Simulation summary

r²SCAN molecular dynamics predicts that one impact of a neutral 15 eV He atom on bare W(100) (incident along the normal, on a line that passes 1.21 Å from W at the top and 1.58 Å from W at the top, slab at 0 K, depths below the host's highest atom, negative above it) (remark: one trajectory, not a mean) has an increase in potential energy at t = 18.2 fs of 8.93 eV, an increase in potential energy at t = 22.2 fs of 12.71 eV, an increase in potential energy at t = 28.8 fs of 8.28 eV, an increase in potential energy at t = 38.3 fs of 4.87 eV, an increase in potential energy at t = 44.7 fs of 1.99 eV and an increase in potential energy at t = 50.6 fs of 1.72 eV.

r²SCAN+rVV10 predicts that polar orthorhombic (Pca21) HfO2 with La on 3.12% of the cation sites, Gd on 3.12% of the cation sites and compensating vacancies on 1.56% of the O sites (stress-free, one quasi-random Hf30LaGdO63 cell, uniform polarization reversal through the tetragonal structure) (remark: the tetragonal structure is distorted) has an average anion displacement during polarization switching, measured against the cations of 0.534 angstrom and an effective anion charge averaged over the switching path of -1.95 e.

r²SCAN+rVV10//rev-vdW-DF2 predicts that Mo(NH$_{3}$)F$_{2}$* → Mo(NH$_{2}$)(HF)F* on the Mo/N-terminated β-Mo$_{2}$N(001) surface (remark: the same calculation in rev-vdW-DF2 missed its lab check) has a reaction barrier measured from the adsorbed reactant of 1.13 eV.

r²SCAN + T-matrix and Boltzmann transport predicts that Ni on C's site in 4H-SiC (P63mc) (4H polytype, quasi-cubic (k) C site, charge +2, Ni relaxed off the site, like an interstitial beside a vacancy, no free-carrier scattering, 1e20 defects/cm³, averaged over directions) (remark: this method missed its lab check on dopants that give free carriers; the defect's scattering is probably a little low) has a κ$_{L}$ (300 K, defect IFC perturbation only) of 163 W/mK.

PBEsol predicts that pseudomorphic Re on Pt(111) (remark: the same calculation in r2SCAN+rVV10 missed its lab check on wetting) has a ΔE$_{f}$ (ML 1) per atom vs. unstrained bulk metal, negative for wetting of 0.55 eV, an incremental formation energy per atom of layer 2 vs. unstrained bulk metal of -0.38 eV, an incremental formation energy per atom of layer 3 vs. unstrained bulk metal of 0.08 eV, an energy per unit area to cover the bare substrate with one monolayer taken from the bulk metal of 1.32 J/m², an adsorption energy per atom of the first monolayer, free-atom reference (positive = exothermic) of 8.24 eV and a subsurface burial energy of the first monolayer, per atom (negative if burial is favored) of -0.90 eV.

HSE06-D3(BJ) on r²SCAN+rVV10 geometries gives a parallel bilayer of MoS2 sliding from AbA BcB to AbA CaC stacking (at +2% biaxial strain, sites lettered from the bottom, anions in capitals) (remark: not checked against measurements) a change in the electrostatic potential rise from the vacuum below to the vacuum above of 111.0 mV and a switchable 2D polarization (half the absolute change in out-of-plane dipole moment per unit area) of 0.491 pC/m.

DD-PBE0 on HSE06 geometries predicts that a complex of a substitutional Ga atom and a substitutional In atom (Ga$_\text{Si}$–In$_\text{Si}$) in diamond cubic Si (Fd-3m, No. 227) (charge -1, spin 1/2, about C3v symmetry, nucleus: Si with 3 Si at 2.34 to 2.35 Å and 1 Ga at 2.37 Å, 2.37 Å from the atom with the most spin, mean of 3 alike) (remark: rough, as it's sensitive to the k-mesh; the isotropic part lacks core polarization) has a ²⁹Si Fermi contact term of -1.28 MHz and an anisotropic ²⁹Si hyperfine constant b (A∥ = a + 2b) of -2.41 MHz.

r²SCAN predicts that an O atom (bonded to 1 Ga and 2 Zn; 3.27 Å from the defect) at an O vacancy (charge 0; the missing O was bonded to 1 Ga and 2 Zn; nearest metals Zn at 1.7 Å, Ga at 1.9 Å, Zn at 2.5 Å, Zn at 3.3 Å and Ga at 3.8 Å) in low-density amorphous InGaZnO$_{4}$ (5.53 g/cm³) (remark: such values missed their lab check; a learned potential made the glass; it may ionize in a larger cell) has a ¹⁷O quadrupole coupling constant (C_Q) of 5.13 MHz and an electric field gradient asymmetry parameter of 0.42.

LAK predicts that an O vacancy in a stack of amorphous HfO$_{2}$ sandwiched between TaN(001) electrodes (7.7 angstrom from the electrode's outer atomic plane at interface no. 1, inside non-crystalline HfO$_{2}$, bonding partners 4 Hf, 8.0×10¹³ per square centimetre) (remark: one site in one model; only metastable here; not checked against measurements) has a defect formation energy for electrons exchanged with the electrode Fermi level, with respect to O$_{2}$ molecules of 6.60 eV, a scavenging energy for moving this site's O to an interstitial site inside the electrode (negative = favourable) of 5.49 eV, a reaction energy for O scavenging from this site by an existing N vacancy in the electrode (negative = exothermic) of 5.20 eV and a ΔE(O: this site → nearer interface), negative if favorable of 1.33 eV.

ωB97M-V//ωB97X-D3(BJ) gives the gas-phase dissociation SiMe2(OH)2 → SiMe2(OH) + OH (remark: not checked against measurements) a D_0 of 5.79 eV.

HSE06 gives an O vacancy in a stack of amorphous HfO2 between Ru(0001) electrodes (3.3 Å from the electrode's outer plane at interface 2, in the amorphous HfO2, at a site bonded to 3 Hf, 10.5×10¹³ per cm²) (remark: one site in one model; run without spin) an electron transfer to the electrode from the defect (QTAIM/Bader), number of electrons of 0.94.

r²SCAN-D4//ωB97X-D3(BJ) predicts that dissociative electron attachment to gas-phase MoO$_{2}$FCl yielding F⁻ and MoO$_{2}$Cl (remark: not checked against measurements) has a 0 K thermochemical threshold energy of 2.45 eV.